[rev-vdW-DF2] cyclo[CH2CH2CH2CH2CH2CH2CH2CH2](ads) on Ir(100): longest C-C bond length within the adsorbate = 1.54 Å, C-H bond length within the adsorbate = 1.14 Å